DFT results

* MnNi3 in Pmmn: DFT (r2SCAN) absorption cross section per unit volume of a small sphere in water from 400 to 700 nm 14 μm²/μm³, absorption cross section per unit volume of a small sphere in water from 700 to 1350 nm 4.5 μm²/μm³
* SnNi$_{6}$Sc$_{12}$ in Im$\bar{3}$, #204: DFT (r2SCAN) site-resolved magnetic moment (Sc) 0.04 Bohr magnetons, site-resolved magnetic moment (Ni) 0.04 Bohr magnetons
* ZnCu$_{6}$ in R$\bar{3}$, #148: DFT (r2SCAN) ⟨V$_{Bader}$⟩(Cu) 11.7 Å^3, ⟨V$_{Bader}$⟩(Zn) 11.8 Å^3
* SbO$_{5}$As in P2$_{1}$2$_{1}$2$_{1}$, #19: DFT (r2SCAN) ratio of bulk modulus to shear modulus 1.47, compressional wave velocity 5.27 km s⁻¹, shear-wave speed c$_{s}$ 3.15 km s⁻¹, Debye-averaged speed of sound 3.49 km s⁻¹, θ$_{D}$ 428 K, theoretical minimum κ$_{L}$ 1.1 W/(m K)
* MnAs$_{2}$S$_{4}$ in C2/m, #12: r²SCAN+rVV10 energy offset ΔE to the next same-spin valence band 0.00 eV
* HgFe2Br8 in C2/m: r²SCAN+U+rVV10 electron effective mass 8.00 m₀
* AlNiAu$_{2}$ in P4/mmm, #123: DFT (r2SCAN) bandgap calculated with spin–orbit coupling (SOC) 0.00 eV
* Bi2SnS4 in Pnma: r²SCAN+rVV10 shifted to the HSE06 gap static refractive index n(0) 3.71, electronic part of the relative permittivity (ε$_{el}$) 13.8, n(589 nm) 4.97, birefringence in the long-wavelength limit 0.262, refractive-index anisotropy at 589 nm 0.365, direct optical absorption onset E$_{onset}$ at 1 μm⁻¹ 1.47 eV
* BiNa$_{2}$K$_{4}$Sb in P$\bar{6}$m2, #187: r²SCAN shifted to the HSE06 gap+SOC calculated energy difference ΔE (absorption onset minus band gap) 0.40 eV, direct optical absorption onset E$_{onset}$ at 10 μm⁻¹ 1.68 eV, direct-transition absorption coefficient α(589 nm) 25 per μm, ideal PCE at 0.5 μm absorber thickness (direct transitions only) 2.1 %
* ErCeRb$_{2}$Se$_{4}$ in P2/m, #10: r²SCAN+rVV10 electron DOS mass m$_{de}$ 1.5 m₀, effective conduction band density of states (300 K) 4.7e+19 cm⁻³, splitting between the lowest CB and the next like-spin CB 0.00 eV, density-of-states mass m$_{d}$* for holes 27 m₀, N$_{v}$ at 300 K 3.5e+21 cm⁻³, energy offset ΔE to the next same-spin valence band 1.49 eV
* AlPdPt$_{2}$ in Fmmm, #69: DFT (r2SCAN) average volume per atom 14.7 Å³/atom
* InAuSr in P$\bar{6}$2m, #189: DFT (r2SCAN) ε″ (interband, 0.5 eV) 52, ε″ (interband, 0.75 eV) 51, ε″ (interband, 1 eV) 34, ε″ (interband, 1.25 eV) 24, ε″ (interband, 1.5 eV) 20, ε″ (interband, 2 eV) 13